DFT results

Compound; Space group; Case; Theory; Remark; Result
monoclinic PdNb2ZrSi4; Pm; -; PET-OMAD-S (machine-learned potential); -; enthalpy of formation -0.63 eV per atom
tetragonal Pb2GeSn; P-4m2; -; MACE-MPA-0 (machine-learned potential); without LO-TO splitting; highest-frequency Γ mode without LO–TO splitting 146 cm⁻¹
monoclinic Sn2SSe; P2_1/m; -; TASK; -; mh* (harmonic average over directions) 0.268 mₑ
InGaBi2; R3m; on the lattice of InGaSb2; PBE; -; "avg. NN distance rNN 2.744 angstrom; average distance from the Bi site to its 4 nearest neighbors 2.787 angstrom"
Ca3SiO; Pm-3m; -; PBEsol; -; enthalpy of formation -1.56 eV per atom
monoclinic Mo2W2Se7Te; Pm; (001)-plane biaxial strain: -2%; PBE+D3(BJ); -; "E(ε) − E(0) 11.66 meV/atom; ⟨σ∥⟩ (tension positive) -4.643 GPa"
trigonal Ga4TeSeS2; P3m1; -; SevenNet-0+D3(BJ) (machine-learned potential); -; "Voigt–Reuss–Hill shear modulus 11.59 GPa; Young's modulus E in the Hill approximation 29.35 GPa; elastic stiffness constant C11 53.61 GPa; elastic stiffness constant C12 18.85 GPa; elastic stiffness constant C13 7.82 GPa; elastic stiffness constant C33 26.96 GPa"
tetragonal RuZrSr2O6; I4/m; -; PW91; -; "D(EF) 0.289 states/eV per atom; spin polarization near the Fermi level -99.99 %; max. atomic spin moment ms 1.399 Bohr magnetons"
monoclinic MoWTe4; P2_1/m; ε_[010] = -1.2%, uniaxial; PBE+D3(BJ); -; volume per atom 24.4 Å^3/atom
tetragonal Sc2PBr; P4/mmm; at a pressure of 8 GPa; PBEsol; -; softest optical mode frequency at q = 0 (negative if unstable) 111.6 cm⁻¹
orthorhombic Hg5Co7C3; Pmma; -; PBE; -; max. atomic spin moment ms 0.870 Bohr magnetons
Li2CdSiSe4; I-4; +1.2% biaxial strain in the (001) plane; PBEsol; -; volume per atom 24.2 Å^3/atom
WMo3S8; Pmm2; +2% biaxial strain in the (010) plane; PBE+D3(BJ); -; electron band mass 0.62 mₑ
trigonal Ge2SbAuTe5; P3m1; (0001)-plane biaxial strain: +1%; PBE; -; "length of lattice vector a 4.293 angstrom; cell length c 15.91 angstrom; mass density 7.207 g/cc; avg. NN distance rNN 2.957 angstrom; minimum first-shell coordination distance d_min of Au 2.826 angstrom; longest Au–neighbour distance in the first coordination sphere 2.988 angstrom"
rhombohedral CuNi2Fe; R3m; -; MACE-MPA-0 (machine-learned potential); -; softest optical mode frequency at q = 0 (negative if unstable) 82.92 cm⁻¹
monoclinic AlScN2; C2/m; -; GW (G₀W₀@PBE); -; theoretical energy gap 1.95 eV